Calculated properties

- TaRhCo4 (#216): GGA-PBEsol V/N 12 Å3/atom
- K2NiF4-type rubidium tetrafluorozincate: vdW-DF2 V/N 18 Å3/atom
- ScPtPdIn (#44): r2SCAN meta-GGA V/N 17 Å3/atom
- ScAl5N6 (#156), -3% biaxial strain parallel to (0001): PET-OMAD-S (machine-learned potential) V/N 11 Å3/atom
- RuRhGa2 (#123): DFT-LDA V/N 13 Å3/atom
- Ag3Al5 (#38): r2SCAN meta-GGA V/N 16 Å3/atom
- Na2Pb2S3 (C2/m): r2SCAN meta-GGA V/N 29 Å3/atom
- LaPd2Au (#123): r2SCAN+D3(BJ)-ATM+SOC V/N 19 Å3/atom